DFT results

formula; case; method; remark; result
bare Co(0001) slab; "C atom (in C5H5Co; bonded to H, 2 C and Co; one of 5 alike) of the adsorbed product of the step Co(C5H5)(CO)* → Co(C5H5)* + CO* (earlier: CoCp(CO)2 dissociates at its bond to CO), adsorbate coverage of 1.19 per nm²"; PBEsol ΔSCF on r2SCAN+rVV10 geometries; "not checked against measurements; the product may have lower forms"; core-level C 1s binding-energy shift (relative to C bonded to H, 2 C and Co in gaseous CoCp(CO)2, after adding the adsorbate-free surface's work function) -1.94 eV
OH-terminated m-HfO2(-111) (terminal OH: 2.3 nm⁻², bridging OH: 2.3 nm⁻²); "C atom (in C7H9Ru; bonded to H, 2 C and Ru; one of 4 alike) of the adsorbed product of the step O-H* + Ru(EtCp)(dmpd) → O-Ru(EtCp)* + Hdmpd (dmpd = 2,4-dimethylpentadienyl), adsorbate coverage of 0.76 per nm²"; r2SCAN ΔSCF on r2SCAN+rVV10 geometries; "not checked against measurements; the product may have lower forms"; "core-level C 1s binding-energy shift (relative to C bonded to H, 2 C and Ru in gaseous Ru(EtCp)(dmpd), C-C 1.43 Å, C-Ru 2.22 Å) 0.10 eV; initial-state part of the C 1s shift (relative to C bonded to H, 2 C and Ru in gaseous Ru(EtCp)(dmpd), C-C 1.43 Å, C-Ru 2.22 Å) 0.91 eV; final-state (screening) part of the C 1s shift (relative to C bonded to H, 2 C and Ru in gaseous Ru(EtCp)(dmpd), C-C 1.43 Å, C-Ru 2.22 Å) -0.81 eV"
heterostructure of SiO2 on 4H-SiC with (11-20) substrate orientation; "C atom (bonded to 1 H at 1.09 Å and 3 Si at 1.86 to 1.90 Å; bonded to the added H; 2.2 Å into the 4H-SiC from the interface) at a Si vacancy with added 2 H (charge 0; 2.1 Å into the 4H-SiC from the interface) in a stack"; PBEsol ΔSCF on HSE06 geometries; "atoms' shifts narrowly missed their lab check; one small model of the interface"; "C 1s BE shift vs. the same atom without the defect -0.16 eV; C 1s ΔBE, initial-state part (with defect minus without, same atom) -0.37 eV; core-hole screening contribution to the C 1s shift with respect to the same atom in the absence of the defect 0.21 eV"
bare Pd(111) slab; C atom (bonded to H and 2 C, and to Pd of the surface) of intact adsorbed acetylacetone (enol), adsorbate coverage of 0.95 per nm²; RPBE ΔSCF on r2SCAN+rVV10 geometries; not checked against measurements; core-level C 1s binding-energy shift (relative to C bonded to H and 2 C in gaseous Hacac, after adding the adsorbate-free surface's work function) -0.84 eV
ZrO2(-111) (monoclinic, hydroxylated, bridging OH at 4.5 nm⁻²); C atom (bonded to 3 H and C) of intact adsorbed BuSH, adsorbate coverage of 0.75 per nm²; PBEsol ΔSCF on r2SCAN+rVV10 geometries; "not checked against measurements; at best metastable, as a reacted form is lower; a bond of the surface opens"; core-level C 1s binding-energy shift (relative to C bonded to 3 H and C in gaseous BuSH) -1.18 eV
Ru(0001), with a full layer of H in fcc hollows; "C atom (in C8H25N4Ti, which has no bond to the surface; bonded to 3 H and N; one of 8 alike) of reacted Ti(NMe2)4 (turned into C8H25N4Ti (with H from the slab, with no bond to the surface)), coverage 0.99 per nm²"; PBEsol ΔSCF on r2SCAN+rVV10 geometries; "not checked against measurements; other products may be lower; the hole is probably overscreened in this small cell; a charge-transfer final state, so the main line may lie higher"; core-level C 1s binding-energy shift (relative to C bonded to 3 H and N in gaseous Ti(NMe2)4, a mean over 8 such atoms, after adding the adsorbate-free surface's work function) 0.89 eV
bare GaN(10-10); "C atom (bonded to 3 H and C; C-C 1.53 Å; one of 3 alike) of intact adsorbed SiH3(NiPr2), coverage 1.01 per nm²"; HSE06 ΔSCF on r2SCAN+rVV10 geometries; "not checked against measurements; at best metastable, as a reacted form is lower"; C 1s core-level shift (CLS) from the line of C with bonds to 3 H and to C in gas-phase SiH3(NiPr2) 0.23 eV
bare NiSi(010), in the setting Pnma, whose b is the shortest axis; "C atom (bonded to 2 H, N and C; one of 6 alike) of intact adsorbed Ta(NtBu)(NEt2)3, coverage 0.44 per nm²"; r2SCAN ΔSCF on r2SCAN+rVV10 geometries; "not checked against measurements; the thin slab distorts; the surface is metastable, as it has a lower form"; "core-level C 1s binding-energy shift (relative to C bonded to 2 H, N and C in gaseous Ta(NtBu)(NEt2)3, a mean over 6 such atoms, after adding the adsorbate-free surface's work function) 0.17 eV; initial-state part of the C 1s shift (relative to C bonded to 2 H, N and C in gaseous Ta(NtBu)(NEt2)3, a mean over 6 such atoms, after adding the adsorbate-free surface's work function) 1.37 eV; final-state (screening) part of the C 1s shift (relative to C bonded to 2 H, N and C in gaseous Ta(NtBu)(NEt2)3, a mean over 6 such atoms, after adding the adsorbate-free surface's work function) -1.20 eV"